When LuRu3Si2 [P6/mmm] is calculated with PBEsol, the elastic stiffness constant C44 is 112.7 GPa, the Poisson's ratio (Hill) is 0.312, the longitudinal sound velocity v_l (polycrystalline) is 5.796 km/s, the speed of sound (shear waves, polycrystal) is 3.030 km/s and the Debye temperature Θ_D from the average sound velocity is 405.0 K.